Computed values

formula & case & theory & remark & standard Gibbs free energy change at 25 °C [kJ/mol] \\
\hline
aqueous conversion of [Cu(NO3)(OH)(H2O)4] (octahedral, doublet, ligand bound by 1 O) to [Cu(NO3)(OH)(H2O)3] (square pyramidal, doublet, ligand bound by 1 O) & balanced by liquid water; ligand, in any protonation state: nitrate & r2SCAN-D4/SMD//B3LYP-D4 with no outer waters & not checked against measurements & -8.5 \\